Simulation summary

1. half-Heusler PtMnSb, (110)-oriented surface, 6.6 Å thin film: BLYP largest spin moment on one atom 3.894 μB
2. MnWO4 (P2/c), (001) surface, 7.5 Å film: PBE largest spin moment on one atom 4.865 μB
3. CsMn2P2 (I4/mmm), (101) surface, 3.6 Å film: revPBE largest spin moment on one atom 3.160 μB
4. α′-CoFe: LDA largest spin moment on one atom 2.889 μB [lab value: ordered moment = 3.05 μB (ordered CsCl type, for Fe, approximate)]
5. CoFe₄, (100)-oriented film, ~11 Å thick ({211} of the parent cubic lattice): PBEsol largest spin moment on one atom 2.762 μB
6. Li2CoTiO4 (C2/m), (010) surface, 7.4 Å film: PBE (remark: doubtful) largest spin moment on one atom 2.467 μB
7. GeSi₂O₆ (No. 5), neutral Ge vacancy, 36-atom simulation cell: PBEsol (remark: doubtful) largest spin moment on one atom 0.739 μB
8. alpha-titanium trichloride: HSE06 largest spin moment on one atom 0.813 μB